Calculated properties

α-cristobalite SiO2(101) with a single-silanol density of 4.9 nm⁻², band of the Hf-O stretch of OH bonded to Hf (mixed with the bend of OH bonded to Hf; the lower in wavenumber of 2 such; 2 modes per cell) at the reacting site before the step Hf-O-H* + ZrCl4 → Hf-O-ZrCl3* + HCl (earlier: HfCl4 binds at O-H and loses Cl as HCl, then H2O replaces the grafted group's Cl with OH, releasing HCl (three times)), 1.6 nm² cell
functional: r2SCAN+rVV10
remark: not checked against measurements
per-cell infrared absorption intensity for light polarized normal to the surface: 13 km/mol